At the PBE level, Be3ZnO4 (beryllium zinc oxide) in Amm2, orthorhombic shows a static dielectric constant of 8.7.

According to PBEsol, ScBN2 in Pmn21, orthorhombic (remark: doubtful) has a static dielectric constant of 21.4.